Simulation summary

We ran r2SCAN meta-GGA on ZrOsGe (P-62m) and found that its unit-cell edge length a is 6.728 angstrom and its unit-cell parameter c is 3.815 angstrom.

We ran r2SCAN+rVV10//rev-vdW-DF2 on SiH₂N(C(CH₃)(NCH₃))(CH₃)* → SiHN(C(CH₃)(NCH₃))(CH₃)* + H* on the Co/Si-terminated CoSi(100) surface (remark: the same calculation in rev-vdW-DF2 missed its lab check; the slab's lower magnetic state isn't used; the top lies below the separated reactants or products) and found that its activation barrier relative to the adsorbed reactant is 0.15 eV.

We ran r2SCAN meta-GGA on the Σ21 (111) twist grain boundary in diamond-cubic C (remark: not checked against measurements) and found that its work of separation W_sep to relaxed, clean crystal surfaces is 6.43 J m-2 and its work of cohesion of the perfect crystal across the grain-boundary planes is 9.87 J m-2.

We ran ωB97M-V//ωB97X-D3(BJ) on the gas-phase dissociative ionization e⁻ + In(OMe) → In + OCH3⁺ (rearranged) + 2 e⁻ (remark: not checked against measurements) and found that its thermochemical onset at 0 K is 10.53 eV.

When H atom loss from gaseous HNC to form CN (parent molecule: hydrogen isocyanide) is calculated with ωB97M-V//ωB97X-D3(BJ) (remark: not checked against measurements; unsure, as CCSD(T) disagrees), the ΔE_diss(0 K) is 5.12 eV.

We ran r2SCAN-D4//ωB97X-D3(BJ) on the gas-phase ion-pair formation e⁻ + HfS → Hf⁺ + S⁻ + e⁻ (remark: not checked against measurements; includes a large, rough spin-orbit shift; an atom's spin-orbit lowering may be too small) and found that its thermochemical onset at 0 K is 10.27 eV.

When w-GaN:Y with Y at 8.33% of cation sites ((0001) film, +3% biaxial strain, Ga₄₄Y₄N₄₈ SQS cell, homogeneous polarization switching via the h-BN-like structure) is calculated with GGA-PBEsol, the ferroelectric polarization Ps along c, half of the total reversal 2P_s is 115.0 μC cm⁻².

We ran PBE0-D3(BJ) on the gas-phase reaction PtCl2(tmeda) → PtCl2 + tmeda (tmeda: tetramethylethylenediamine) (remark: not checked against measurements; spin-orbit coupling is treated only roughly) and found that its enthalpy of bond dissociation at 298 K is 298.2 kJ mol⁻¹ and its reaction entropy at a temperature of 298 K and a pressure of 1 bar is 201 J/(mol K).

When a substrate-free layer, 0.38 nm thick, parallel to the (110) plane of cobalt disilicide (Fm-3m) (2-atomic-layer film with current flowing along [1-10] at 300 K) is calculated with PBEsol on rescaled r2SCAN geometries (remark: not checked against measurements), the ballistic conductance per unit width for a Fermi level shift of -0.2 eV is 4.91 G₀/nm, the ballistic conductance per unit width for a Fermi level shift of -0.1 eV is 4.41 G₀/nm, the ballistic conductance per unit width for a Fermi level shift of +0.1 eV is 3.59 G₀/nm and the ballistic conductance per unit width for a Fermi level shift of +0.2 eV is 3.26 G₀/nm.

We ran rev-vdW-DF2 on r2SCAN+rVV10 geometries on one H2 molecule in densified amorphous SiO2 (at one cell's lowest site, centred 3 Å from the nearest atom of the undisturbed glass, closest contact H to O 2.84 Å) (remark: not checked against measurements; the glass is a bond-switching model) and found that its solution energy (relative to the free gas, negative if bound) is -0.14 eV.

When an O atom (of a hydroxyl; neighbours Ga at 1.95 Å (which has 4 O), Ga at 2.07 Å (5 O), In at 2.53 Å (6 O); H at 0.981 Å; 0.98 Å from the defect) at interstitial H (charge -1; as a hydroxyl; nearest metals Ga at 2.5 Å, Ga at 2.5 Å, Zn at 2.6 Å, Zn at 3.0 Å and In at 3.3 Å) in non-crystalline InGaZnO₄ is calculated with HSE06 ΔSCF on r2SCAN geometries (remark: a learned potential made the glass; it may ionize in a larger cell; metals trap two of the electrons, and in HSE06 such forms are almost never as stable as charge +1; includes a lasting rearrangement of the glass; without the cell's charged background, about 0.2 eV higher per unit of positive charge), the O 1s core-level binding energy shift relative to the O average in the defect-free film is 1.54 eV.

When beryllium-doped tetragonal Hf₀.₅Zr₀.₅O₂ (space group P42/nmc) with Be on 3.12% of its cation sites and compensating vacancies on 1.56% of its O sites (cell and ions relaxed to zero stress, single Zr₁₆Hf₁₅BeO₆₃ SQS cell) is calculated with DFT-LDA (remark: the same calculation in r2SCAN+rVV10 missed its lab check; the cell is held, and may deform if free), the mean static dielectric constant at fixed strain is 41.7, the smallest principal static relative permittivity, strain-clamped is 20.5, the intermediate principal clamped static permittivity ε^S is 43.4 and the largest principal low-frequency dielectric constant, clamped (fixed strain) is 61.2.

We ran r2SCAN meta-GGA on interstitial H in amorphous In-Ga-Zn oxide (In:Ga:Zn = 3:1:1) (charge -1, as a hydroxyl whose O is bonded to In at 2.22 Å, In at 2.22 Å, In at 2.35 Å, with the next O 2.1 Å from H) (remark: a learned potential made the glass; this method's wavenumbers just missed their lab check) and found that its O-H stretching mode frequency (harmonic) is 3618 cm⁻¹, its O–H distance is 0.973 angstrom and its Bader charge of the hydrogen atom is 0.59 e.

We ran LC-ωPBE-D3(BJ)/SMD//B3LYP-D4 on the aqueous cleavage of the Ge-Ge bond of Ge(SiH3)2(OH)-GeH3 (a cluster model of SiGe) by HF2⁻ (3 further explicit waters, etchant at 1 mol/L, direct path with no adduct) (remark: this method missed its lab check; ωB97M-V's barriers for Ge and SiGe are far above those from measured etch rates) and found that its ΔG‡ at 25 °C (maximum rise in G from the reactants or any prior minimum) is 156.8 kJ mol⁻¹ and its log₁₀(k_TST/s⁻¹) per bond (25 °C, [etchant] = 1 M) is -14.7.

We ran r2SCAN+rVV10 on the etch step (*Si)2(*SiH)SiH + F(g) → (*Si)2(*SiH)Si• + HF(g) (F• taking H) on dimer-reconstructed Si(100)-(2×1) surface with each dimer atom capped by one H (simulation cell with a 1.18 nm² cross-section parallel to the surface) (remark: not checked against measurements) and found that its ΔE (separated reactants → separated products) is -2.51 eV, its reaction energy with products still adsorbed, relative to the separated reactants is -2.69 eV and its desorption energy of the product molecule is 0.18 eV.

When a Fe-on-Si substitution in zinc-blende silicon carbide (defect charge +1, spin magnetic moment 1 μB) is calculated with r2SCAN + T-matrix (remark: not checked against measurements; the defect's scattering is probably a little low; a weak resonance can come from the cell's size; leaves out scattering by the defect's spin or reorientation), the resonance frequency for phonon scattering is 6.3 THz.